First-principles data

Q: What does binary-encounter-Bethe (BEB) theory on G0W0 levels//ωB97X-D3(BJ) give for gaseous WF6(SMe2) (name: (dimethyl sulfide)hexafluorotungsten) (remark: not checked against measurements)?
A: The total electron-impact ionization cross section at 12 eV is 0.136 Å², the total electron-impact ionization cross section at 15 eV is 0.808 Å², the total electron-impact ionization cross section at 20 eV is 4.33 Å², the total electron-impact ionization cross section at 30 eV is 10.8 Å², the total electron-impact ionization cross section at 50 eV is 17.3 Å² and the total electron-impact ionization cross section at 70 eV is 19.6 Å².

Q: What does RPBE//rev-vdW-DF2 give for the reaction AlCpI* → Al(Cp)* + I* on Al-terminated Ni2Al3(10-11) (remark: this method puts whole depositions too far uphill)?
A: The reaction energy (each species adsorbed separately) is -0.82 eV.